Computed values

| compound | system | functional | remark | Zn 2p core-level binding energy shift relative to the Zn average in the defect-free film [eV] |
|---|---|---|---|---|
| amorphous InGaZnO4 | Zn atom (neighbours O at 1.86, 2.01, 2.03 and 2.12 Å; nearest metal Ga at 2.77 Å), defect-free, quenched sample 1 | r2SCAN ΔSCF | not checked against measurements; a learned potential made the glass | 0.63 |